First-principles data

| crystal | symmetry | method | result |
|---|---|---|---|
| Heusler TmPd₂Sn | - | DFT-r2SCAN | mean Bader charge on thulium atoms 1.65 e; mean Bader charge on palladium atoms -0.86 e; mean Bader charge on tin atoms 0.07 e |
| CoNiSi (cobalt nickel silicide) | Pnma | DFT-r2SCAN | mean Bader charge on cobalt atoms -0.29 e; mean Bader charge on nickel atoms -0.12 e; mean Bader charge on silicon atoms 0.41 e |
| Cs₄Rb₂SbAs | P6̄m2 | r2SCAN+rVV10 | mean Bader charge on cesium atoms 0.62 e; mean Bader charge on rubidium atoms 0.67 e; mean Bader charge on antimony atoms -1.91 e; mean Bader charge on arsenic atoms -1.92 e |
| Ba₂RhZn₆ intermetallic | P3̄m1 | DFT-r2SCAN | mean Bader charge on barium atoms 1.21 e; mean Bader charge on rhodium atoms -1.01 e; mean Bader charge on zinc atoms -0.23 e |
| NiCu₃ intermetallic | R3̄m | DFT-r2SCAN | mean Bader charge on nickel atoms -0.08 e; mean Bader charge on copper atoms 0.03 e |
| V₅ZnAl₄ intermetallic | P4/mmm | DFT-r2SCAN | mean Bader charge on vanadium atoms 0.32 e; mean Bader charge on zinc atoms -0.59 e; mean Bader charge on aluminum atoms -0.25 e |
| PrSn₂ intermetallic | Cmmm | DFT-r2SCAN | mean Bader charge on praseodymium atoms 1.35 e; mean Bader charge on tin atoms -0.68 e |
| BaNi5P3 | Cmcm | DFT-r2SCAN | mean Bader charge on barium atoms 1.24 e; mean Bader charge on nickel atoms 0.12 e; mean Bader charge on phosphorus atoms -0.61 e |